1. NaTaN2 in Fd-3m: r2SCAN+rVV10 D_calc 8.50 g/cm^3, decomposition energy ΔE_d (compound minus competing phases) 60 meV per atom, cohesive energy of the solid 5.87 eV atom⁻¹
2. In₅Sn₂Bi₅ in C2/m: r2SCAN+rVV10 D_calc 8.91 g/cm^3, decomposition energy ΔE_d (compound minus competing phases) 120 meV per atom, cohesive energy of the solid 2.65 eV atom⁻¹, total DOS at the Fermi energy 0.52 per eV per atom
3. MnPtAl in P-62m: DFT (r2SCAN) D_calc 10.07 g/cm^3, decomposition energy ΔE_d (compound minus competing phases) 134 meV per atom, cohesive energy of the solid 4.86 eV atom⁻¹, total DOS at the Fermi energy 0.31 per eV per atom
4. Mg₄FeRh₅ in P4/mmm: DFT (r2SCAN) D_calc 7.67 g/cm^3, decomposition energy ΔE_d (compound minus competing phases) 3 meV per atom, cohesive energy of the solid 4.31 eV atom⁻¹, total DOS at the Fermi energy 0.36 per eV per atom
5. larnite (dicalcium silicate): DFT (r2SCAN) D_calc 3.33 g/cm^3, decomposition energy ΔE_d (compound minus competing phases) 14 meV per atom, cohesive energy of the solid 6.20 eV atom⁻¹ [observed: density 3.31 g/cm³ (β (larnite), X-ray density)]
6. Zr₆AlC₄ in Cmcm: DFT (r2SCAN) D_calc 6.10 g/cm^3, decomposition energy ΔE_d (compound minus competing phases) 25 meV per atom, cohesive energy of the solid 7.05 eV atom⁻¹
7. HfTi₂N₄ in Fd-3m: DFT (r2SCAN) D_calc 6.78 g/cm^3, decomposition energy ΔE_d (compound minus competing phases) 111 meV per atom, cohesive energy of the solid 6.63 eV atom⁻¹
8. Sc₂WO₆ in P321: DFT (r2SCAN) D_calc 5.84 g/cm^3, decomposition energy ΔE_d (compound minus competing phases) -9 meV per atom, cohesive energy of the solid 6.88 eV atom⁻¹
9. Sc6SiSe5 in C2/m: DFT (r2SCAN) D_calc 4.67 g/cm^3, decomposition energy ΔE_d (compound minus competing phases) -7 meV per atom, cohesive energy of the solid 5.16 eV atom⁻¹, total DOS at the Fermi energy 0.50 per eV per atom
10. Mg₂CdSe₃ in Cc: r2SCAN+rVV10 D_calc 4.11 g/cm^3, decomposition energy ΔE_d (compound minus competing phases) 17 meV per atom, cohesive energy of the solid 3.39 eV atom⁻¹
11. titanium arsenide in P6₃/mmc: DFT (r2SCAN) D_calc 5.90 g/cm^3, decomposition energy ΔE_d (compound minus competing phases) -156 meV per atom, cohesive energy of the solid 4.83 eV atom⁻¹, total DOS at the Fermi energy 0.47 per eV per atom
12. Zn₃Te₂Se in Cc: r2SCAN+rVV10 D_calc 5.61 g/cm^3, decomposition energy ΔE_d (compound minus competing phases) 13 meV per atom, cohesive energy of the solid 2.73 eV atom⁻¹
13. SrCaCrNbO₆ in Pc: r2SCAN+U D_calc 5.15 g/cm^3, decomposition energy ΔE_d (compound minus competing phases) 13 meV per atom
14. Mn₃WO₆ in R-3: r2SCAN+U+rVV10 D_calc 6.22 g/cm^3, decomposition energy ΔE_d (compound minus competing phases) 22 meV per atom
15. Cu₂MoO₅ in C2/m: DFT (r2SCAN) D_calc 4.72 g/cm^3, decomposition energy ΔE_d (compound minus competing phases) 31 meV per atom, cohesive energy of the solid 4.85 eV atom⁻¹
16. GdAl2 in Fd-3m: DFT (r2SCAN) D_calc 5.72 g/cm^3, decomposition energy ΔE_d (compound minus competing phases) -102 meV per atom, cohesive energy of the solid 4.30 eV atom⁻¹, total DOS at the Fermi energy 0.34 per eV per atom [observed: density 5.689 g/cm³ (X-ray density)]
17. MgGa2GeN4 in I-4: DFT (r2SCAN) D_calc 5.27 g/cm^3, decomposition energy ΔE_d (compound minus competing phases) 41 meV per atom, cohesive energy of the solid 4.46 eV atom⁻¹
18. AgScSe2 in P3m1: DFT (r2SCAN) D_calc 5.41 g/cm^3, decomposition energy ΔE_d (compound minus competing phases) 21 meV per atom, cohesive energy of the solid 4.25 eV atom⁻¹ [observed: AgScSe2 (orthorhombic, AgErSe2 type, P212121): density 5.33 g/cm³ (X-ray density)]
19. MgS in F-43m: DFT (r2SCAN) D_calc 2.07 g/cm^3, decomposition energy ΔE_d (compound minus competing phases) 29 meV per atom, cohesive energy of the solid 3.97 eV atom⁻¹ [observed: MgS (Fm-3m): density 2.68 g/cm³ (pycnometry), cohesive energy 4 eV per atom (from formation heats)]
20. α-arsenic: rev-vdW-DF2 D_calc 5.60 g/cm^3, decomposition energy ΔE_d (compound minus competing phases) 0 meV per atom, total DOS at the Fermi energy 0.09 per eV per atom [observed: density 5720 kg/m³ (gray, rhombohedral, 293 K)]
21. As2OSe2 in P-1: r2SCAN+rVV10 D_calc 4.90 g/cm^3, decomposition energy ΔE_d (compound minus competing phases) 79 meV per atom, cohesive energy of the solid 3.32 eV atom⁻¹
22. NbSe5 in Cmcm: r2SCAN+rVV10 D_calc 5.40 g/cm^3, decomposition energy ΔE_d (compound minus competing phases) 61 meV per atom, cohesive energy of the solid 3.84 eV atom⁻¹, total DOS at the Fermi energy 0.24 per eV per atom
23. Zr₃TiZn₄ in P4/mmm: DFT (r2SCAN) D_calc 6.89 g/cm^3, decomposition energy ΔE_d (compound minus competing phases) 14 meV per atom, cohesive energy of the solid 3.75 eV atom⁻¹, total DOS at the Fermi energy 0.19 per eV per atom
24. ThMnAl in Imma: DFT (r2SCAN) D_calc 8.33 g/cm^3, decomposition energy ΔE_d (compound minus competing phases) -18 meV per atom, cohesive energy of the solid 4.55 eV atom⁻¹, total DOS at the Fermi energy 0.87 per eV per atom